First-principles data

Calculations on the band of the symmetric Si-C stretch of CH3 bonded to Si (mixed with the motion of the slab's own bonds; symmetric Si-O stretch of O bonded to two Si; one mode per cell) at the reacting site after the step O-H* + SiMe3(NMe2) → O-SiMe3* + HNMe2 on dehydrated surface of amorphous SiO<sub>2</sub> with strained, exposed silicon sites and free OH groups at 1.4 nm⁻² (1.5 nm² cell) with rev-vdW-DF2 (remark: not checked against measurements; one small patch, and a learned potential made the glass; the product may have lower forms; less sure, as it couples to atoms that were held) yield an infrared intensity (per cell, field normal to the surface) of 0.0 km/mol.